First-principles data

| Formula | Space group | Method | Result |
|---|---|---|---|
| Hg2SiSe4 | I-42m | hybrid DFT (HSE06) | calculated min. direct gap 1.67 eV |
| Cs2PbGe | C2 | G₀W₀@r²SCAN (with r²SCAN's spin-orbit coupling added) | calculated G0W0+SOC direct band gap 1.69 eV; calculated energy of the minimum direct gap above E_g in G₀W₀ with SO coupling 0.05 eV |